HSE06@PBE run on orthorhombic AgMg2GaSe4 in Pmn21, #31 finished: calculated direct gap Eg,dir = 2.508 eV
PBEsol run on tetragonal Ba3Sn2 in P43212, #96 finished: lattice parameter along the a axis = 6.558 Å, length of lattice vector c = 17.81 Å, volumetric mass density = 5.631 g/cm³, mean distance to the closest neighbouring atom = 3.288 Å
LDA run on hexagonal MoReS4 in P-6m2, #187 finished: electronic density of states near the Fermi level (within about 0.2 eV) = 0.622 states/eV per atom
MACE-MPA-0 (machine-learned potential) run on tetragonal Sr2TiZrO6 in P4/mmm, #123 finished: E_f = -3.31 eV atom⁻¹
GFN1-xTB (tight binding) run on trigonal NbMoS3Se in P3m1, #156, at 1 GPa (remark: doubtful: it relaxed to a cell whose proportions differ from the given one's by over 8%) finished: electronic density of states near the Fermi level (within about 0.2 eV) = 0.746 states/eV per atom
PBE run on SrMnSi2 in I4/mmm finished: E_f = -0.16 eV atom⁻¹
AM05 run on orthorhombic PbTaGe2 in Pmm2, #25 finished: softest optical mode frequency at q = 0 (negative if unstable) = -81.24 cm⁻¹
rSCAN run on trigonal In2AsP in P3m1, #156, +2% equibiaxial strain in (0001) finished: V/N = 27.7 Å3/atom
LDA run on rocksalt ZrN in Fm-3m, #225 finished: lattice parameter along the a axis = 4.531 Å, volumetric mass density = 7.514 g/cm³, mean distance to the closest neighbouring atom = 2.265 Å, minimum distance from Zr to any other atom = 2.265 Å [measured: a = 4.577 Å (fcc), density = 7.32 g/cm³ (fcc)]
rVV10 run on trigonal InGa3Te4 in P3m1, #156, -0.75% [1-100] uniaxial strain finished: lattice parameter along the a axis = 4.217 Å, length of lattice vector c = 16.94 Å, volumetric mass density = 5.287 g/cm³, mean distance to the closest neighbouring atom = 2.669 Å, min. In–1NN distance = 2.658 Å, first-shell In bond distance (max.) = 2.862 Å
MACE-MPA-0 (machine-learned potential) run on trigonal MnTiAsP in P3m1, #156 finished: E_f = -0.67 eV atom⁻¹
PBE run on CdSe, two-dimensional crystal (remark: doubtful) finished: mean distance to the closest neighbouring atom = 2.571 Å